Calculated properties

Pb-doped 4H-SiC (P6₃mc, 3.0×10²¹ cm⁻³, 6.25% of C sites substituted), ordered neutral h-site dopants, 4 Si neighbors, undoped-host lattice (r2SCAN), site sym. 3m, w/o SOC by TASK on r2SCAN geometries (remark: not checked against measurements; the structure may be peculiar to so small a cell; another form is close in energy, and other methods may prefer it; the doped cell is a semimetal) -> calculated mean energy of the third-lowest impurity band in the gap (above the valence band edge) 2.93 eV, calculated bottom of the third-lowest impurity band in the gap (above the valence band edge) 2.53 eV, calculated top of the third-lowest impurity band in the gap (above the valence band edge) 3.54 eV, filling of the third-lowest impurity band in the gap 19 %, share on Pb of the third-lowest impurity band in the gap 35 %, share on Pb's neighbors of the third-lowest impurity band in the gap 23 %
monoclinic ZrO2, fluorine–fluorine defect pair (F(O)–F(O)), charge +1, spin 1/2, on the O site with 3 Zr at a mean 2.09 Å and the O site with 3 Zr at a mean 2.09 Å, about C1 symmetry, nucleus: Zr with 7 O at 2.07 to 2.30 Å, 3.33 Å from the atom with the most spin by DFT-HSE06 (remark: hardly checked against measurements for such a metal; the orbital term is left out, and may be large; the isotropic part lacks core polarization) -> b(⁹¹Zr) (axial hf coupling, A∥ = a + 2b) -1.21 MHz
Zn interstitial in a-ZrSiO4, charge state q = +1, electron chemical potential at midgap, average over the cells' most stable sites by r2SCAN+rVV10 on r2SCAN geometries (remark: not checked against measurements; a learned potential made the glass; charge or spin leaves the guest in some cells) -> E_sol (ref. bulk Zn) 0.36 eV, insertion energy relative to an isolated Zn atom -1.32 eV
hexagonal La2O3 [No. 164], yttrium–aluminum defect pair (Y(La)–Al(La)), charge -1, spin 1/2, about Cs symmetry, nucleus: La with 7 O at 2.36 to 2.72 Å, 6.96 Å from the atom with the most spin by PBEsol on HSE06 geometries -> N↑ − N↓ in the atom's Voronoi cell 0.006 electrons
α-phase Al2O3(0001) surface after hydroxylation, with an areal density of bridging OH of 15.3 nm⁻², reaction O-AlMe(OiPr)* + O3 → O-Al(OiPr)(CH2-OOOH)* (oxidant's insertion; following O-H* + AlMe2(OiPr) → O-AlMe(OiPr)* + CH4; the grafted Al is bonded to one O and one OH of the surface), surface cell area 1.37 nm² by HSE06-D3(BJ)//r2SCAN+rVV10 (remark: not checked against measurements; other bonds change too) -> E(product) − E(separated reactants) -4.95 eV
Si, sodium–gold defect pair (Na(i)–Au(Si)), charge -1, spin 1/2, about C1 symmetry, nucleus: Si with 3 Si at 2.34 to 2.42 Å, 1 Au at 2.50 Å and 1 Na at 2.77 Å, with the most spin by DD-PBE0 on HSE06 geometries -> N↑ − N↓ in the atom's Voronoi cell 0.246 electrons
amorphous In-Ga-Zn oxide (In:Ga:Zn = 1:1:4), O atom (bonded to 1 In and 2 Zn; 3.53 Å from the defect) at an O vacancy (charge +2; the missing O was bonded to 1 In and 2 Zn; nearest metals Zn at 1.9 Å, Zn at 2.2 Å, Zn at 2.6 Å, In at 3.0 Å and In at 3.4 Å) by DFT-r2SCAN (remark: such values missed their lab check; a learned potential made the glass) -> C_Q(¹⁷O) 4.84 MHz, quadrupole asymmetry parameter η 0.79
reaction Ru(C2H5)Cp(CO)2* → RuCp(CO)2* + C2H5* on Ru(10-11) by harmonic transition-state theory on rev-vdW-DF2 (remark: this method missed its lab check on barriers) -> log10 of the forward rate constant in s⁻¹ at 200 °C 3.8, log10 of the forward rate constant in s⁻¹ at 300 °C 5.7, log10 of the forward rate constant in s⁻¹ at 400 °C 7.0, log10 k_b (s⁻¹ per site, unit coverages) at 300 °C -6.1
amorphous In-Zn oxide (In:Zn = 1:3), Zn atom (bonded to 4 O at 1.96 to 2.04 Å) (the higher in coupling of 2 such), defect-free, quenched sample 6 by LAK on r2SCAN geometries (remark: such values missed their lab check; a learned potential made the glass) -> ⁶⁷Zn quadrupolar coupling constant C_Q 11.7 MHz
Ir(Me-amd)(CO)2(ads) → Ir(CH3NC(CH3)NCH2)(CO)2(ads) + H(ads) on the Ir(111) surface precovered with 15.5 Zn atoms per nm², 1.61 nm² cell, Me-amd: N,N'-dimethylacetamidinate by rev-vdW-DF2 -> C-H bond length in the transition state (breaking bond) 2.57 angstrom, magnitude of the TS imaginary frequency with the slab atoms held fixed 360 cm-1, net atomic Bader charges summed over the adsorbate in the transition state -0.93 e, ZPE correction to E_a,fwd -0.19 eV
ZnO, cerium replacing zinc (Ce(Zn)), charge +2, defect conc. 1E20 cm-3, w/o free-carrier scattering by PBEsol (partly with r2SCAN force constants) + T-matrix and Boltzmann transport (remark: the same calculation in r2SCAN missed its lab check on dopants that give free carriers) -> average inverse relaxation time for phonon-defect scattering at 1.5 THz (mass term only) 2.4 ns⁻¹, average inverse relaxation time for phonon-defect scattering at 2 THz (mass term only) 16 ns⁻¹, average inverse relaxation time for phonon-defect scattering at 3 THz (mass term only) 25 ns⁻¹, average inverse relaxation time for phonon-defect scattering at 4 THz (mass term only) 18 ns⁻¹
antipolar orthorhombic (Pbca) HfO2 with Sc on 12.5% of the cation sites and compensating vacancies on 3.12% of the O sites, clamped to the polar phase's (111) plane at -2% biaxial strain, in its own lowest orientation, one quasi-random Hf28Sc4O62 cell by HSE06 on r2SCAN+rVV10 geometries (remark: not checked against measurements) -> offset of the highest occupied level from that of the polar Pca2_1 film, aligned at the anions -0.11 eV, CBM position referenced to the CBM of the polar Pca21 film, using anion alignment -0.19 eV
GaP, sulfur–sulfur defect pair (S(P)–S(P)), charge +1, spin 1/2, about C2v symmetry, nucleus: P with 4 Ga at 2.35 to 2.36 Å, 9.75 Å from the atom with the most spin, mean of 2 alike by r2SCAN on HSE06 geometries (remark: this charge is never the stable one; rough, as it's sensitive to the k-mesh; the isotropic part lacks core polarization) -> isotropic hfcc a(³¹P) 36.9 MHz, ³¹P anisotropic hyperfine coupling constant b (A∥ = a + 2b) 1.05 MHz
the gas-phase abstraction ReCl5 + SiCl3 → ReCl4 + SiCl4 by ωB97M-V//ωB97X-D3(BJ) (remark: this method missed its lab check on transition metals' reaction enthalpies; strong spin-orbit coupling is left out) -> molar reaction enthalpy Δ_rH at T = 298 K -215.8 kJ/mol, reaction Gibbs energy Δ_rG at 100 °C and 1 bar -213.7 kJ/mol, reaction Gibbs energy Δ_rG at 200 °C and 1 bar -212.4 kJ/mol, reaction Gibbs energy Δ_rG at 300 °C and 1 bar -211.0 kJ/mol, reaction Gibbs energy Δ_rG at 400 °C and 1 bar -209.5 kJ/mol
a Si vacancy near the interface of pseudomorphic Si on Si0.75Ge0.25(001), 7.6 Å into the Si0.75Ge0.25 from interface 1, at a site bonded to 1 Ge + 3 Si by TASK (remark: one site in one model; a broken-symmetry spin state; the same calculation in HSE06 missed its lab check) -> U_eff = E(q+1) + E(q−1) − 2E(q) at q = +1 0.11 eV, U_eff = E(q+1) + E(q−1) − 2E(q) at q = 0 0.54 eV, U_eff = E(q+1) + E(q−1) − 2E(q) at q = -1 0.26 eV
a-In-Zn-O (cation ratio In:Zn = 1:2), In atom (with a share of the trapped electrons; neighbours O at 2.13, 2.18, 2.26 and 2.29 Å; nearest metal In at 3.02 Å; 2.2 Å from the defect) at an O vacancy holding one H (charge -1; as H on metal; the missing O was bonded to 3 In and 1 Zn; nearest metals In at 2.2 Å, In at 2.2 Å, Zn at 2.3 Å, In at 2.3 Å and In at 3.1 Å) by DFT-r2SCAN (remark: a learned potential made the glass; it may ionize in a larger cell; metals trap two of the electrons, and in HSE06 such forms are almost never as stable as charge +1) -> excess s-electron population in the atomic sphere over that of the same atom in the absence of the defect 0.14
[Ga(H2O)6]³⁺(aq) + C5H8NO2⁻(aq) ⇌ [Ga(C5H8NO2)(H2O)4]²⁺(aq) + 2 H2O, ligand, in any protonation state: L-prolinate by PBE0-D3(BJ)/SMD//B3LYP-D4 with no outer waters (remark: the same calculation in ωB97M-V/SMD missed its lab check; the method's mean absolute error on like measurements is 10.0 log units) -> lg K for complex formation at 25 °C 22.6
NH2-terminated α-cristobalite SiO2(101) at 4.9 NH2 nm⁻², etch step (*O)3Si(NH2) + HF(g) + H2O(g) → (*O)3SiF + H2O(g) + NH3(g) (HF replacing NH2, with H2O as the proton's relay), 1.63 nm² supercell by transition-state theory on r2SCAN+rVV10 (remark: this method missed its lab check on barriers; the surface is metastable, as it has a lower form) -> log10(k/s⁻¹) for barrier crossing from the adsorbed state at 25 °C -1.2, log10(k/s⁻¹) for barrier crossing from the adsorbed state at 250 °C 4.4, log10(k/s⁻¹) for barrier crossing from the adsorbed state at 600 °C 7.3
single Mg adatom on 4H-SiC(0001), with one H on each top Si atom by transition-state theory on rev-vdW-DF2 (remark: the same calculation in r2SCAN+rVV10 missed its lab check on barriers; a barrier under about 0.01 eV isn't resolved; the prefactor is assumed, and may be tenfold off; only a scale, as the barrier is under 3 kT) -> single-path hopping rate in the most favourable direction at 25 °C 4.7e+12 s⁻¹, single-path hopping rate in the most favourable direction at 100 °C 6.3e+12 s⁻¹, single-path hopping rate in the most favourable direction at 250 °C 9.3e+12 s⁻¹, single-path hopping rate in the most favourable direction at 400 °C 1.2e+13 s⁻¹
bare InP(110), band of the antisymmetric Hf-Cl stretch of Cl bonded to Hf and In (one mode per cell) at the reacting site after the step HfCl4 → HfCl3* + Cl*, 1.5 nm² cell by rev-vdW-DF2 (remark: the product may have lower forms) -> harm. freq. 351 cm-1
diffusion of the pair of substitutional Co and a vacancy on Si sites in bulk C11b WSi2 by DFT-PBEsol (remark: not checked against measurements) -> E_m 0.38 eV
Si2N2O [No. 36], vanadium replacing silicon, charge -1, spin 1, about C1 symmetry, nucleus: Si with 1 O at 1.64 Å and 3 N at 1.67 to 1.74 Å, 3.0 Å from the atom with the most spin, mean of 2 alike by r2SCAN on HSE06 geometries -> N↑ − N↓ in the atom's Voronoi cell 0.010 electrons
reaction 2 Al(CH3)3(g) + WO2Cl2(g) → W(s) + 2 AlCl(g) + 2 CO(g) + 3 H2(g) + 4 CH3(g) by CCSD(T) with measured sublimation enthalpies -> ΔH_r at 298 K 11.18 eV
monoclinic Ga2O3, hydrogen–iron defect pair (H(i)–Fe(Ga)), Ga sublattice position coordinated by 6 O atoms, mean separation 2.00 Å, total spin magnetization 5 μB (charge state +1), 4 μB (charge state 0), metastable state of the +1 defect by DD-r2SCAN -> (+1/0) CTL above the VBM 3.86 eV, (+1/0) CTL below the CBM 1.68 eV